Computed values

Task: estimate the DFT (PBEsol) result for Zr substituting for Hf (3-fold site) in Hf8C4N [R-3m] (1 in 16).
Answer: mean density of states in a window of roughly ±0.4 eV centred on E_F 0.355 states/eV per atom

Q: What does rVV10 give for V_S× (site 2 of 4) in TiMoS2Se2 [Pm] (periodic cell with 24 atoms)?
A: The mean density of states in a window of roughly ±0.4 eV centred on E_F is 0.424 states/eV per atom.

Q: What does DFT (PBEsol) give for a neutral Ca interstitial in Ca2AgGa3Al4 [P-4m2] (30-atom cell)?
A: The mean density of states in a window of roughly ±0.4 eV centred on E_F is 0.308 states/eV per atom.

Task: estimate the r2SCAN+D3(BJ)-ATM result for B_i× in ZrCu3 [C2/m] (periodic cell with 36 atoms).
Answer: mean density of states in a window of roughly ±0.4 eV centred on E_F 0.749 states/eV per atom

Q: What does DFT (PBEsol) give for V_Si× in LaFe2Si [R3m] (periodic cell with 32 atoms)?
A: The mean density of states in a window of roughly ±0.4 eV centred on E_F is 0.909 states/eV per atom, the spin polarization around the Fermi energy is 6.52 % and the max. atomic spin moment m_s is 1.390 μB.

Q: What does DFT-LDA give for Ti3V2Mo [Cmmm] (remark: not the ground state; doubtful)?
A: The mean density of states in a window of roughly ±0.4 eV centred on E_F is 1.556 states/eV per atom.

Q: What does HSE06 hybrid DFT give for Zr2Co3Si5 [C2/c]?
A: The mean density of states in a window of roughly ±0.4 eV centred on E_F is 0.210 states/eV per atom, the spin polarization around the Fermi energy is 2.36 % and the max. atomic spin moment m_s is 0.718 μB.

Q: What does DFT-LDA give for CrNi3S4 [P-43m]?
A: The mean density of states in a window of roughly ±0.4 eV centred on E_F is 0.799 states/eV per atom, the spin polarization around the Fermi energy is -5.99 % and the max. atomic spin moment m_s is 0.150 μB.

Task: estimate the HISS+SOC result for PdAuSn4 [P4/mmm].
Answer: mean density of states in a window of roughly ±0.4 eV centred on E_F 0.331 states/eV per atom

Task: estimate the HSE06 hybrid DFT result for HfTaW2Si2 [Fmm2].
Answer: mean density of states in a window of roughly ±0.4 eV centred on E_F 0.517 states/eV per atom

Q: What does r2SCAN+rVV10 give for Cr_Ta in HfTaSe2Te2 [Cm] (dopant: Cr, 16.7%)?
A: The mean density of states in a window of roughly ±0.4 eV centred on E_F is 0.382 states/eV per atom, the spin polarization around the Fermi energy is -0.86 %, the total spin magnetic moment of the cell is 2.814 μB and the max. atomic spin moment m_s is 3.050 μB.

Task: estimate the DFT (PBEsol) result for RuPt4NiSi4 [Pm].
Answer: mean density of states in a window of roughly ±0.4 eV centred on E_F 0.422 states/eV per atom

Q: What does HSE06 hybrid DFT give for Pt substituting for Pd in Pd2Cu13 [P-1] (1 in 4)?
A: The mean density of states in a window of roughly ±0.4 eV centred on E_F is 0.238 states/eV per atom.

Q: What does r2SCAN meta-GGA give for I_Te in Hf5Te4 [I4/m] (1/12 substitution)?
A: The mean density of states in a window of roughly ±0.4 eV centred on E_F is 0.524 states/eV per atom.

Task: estimate the DFT (PBEsol) result for P_F in Sr5Pb3F [Fmmm] (1/4 substitution) (remark: doubtful: a label or description may not fit the structure that was computed).
Answer: mean density of states in a window of roughly ±0.4 eV centred on E_F 0.543 states/eV per atom

Q: What does r2SCAN meta-GGA give for RuCo6Cu5 [Pm]?
A: The mean density of states in a window of roughly ±0.4 eV centred on E_F is 0.715 states/eV per atom, the spin polarization around the Fermi energy is -50.51 % and the max. atomic spin moment m_s is 1.972 μB.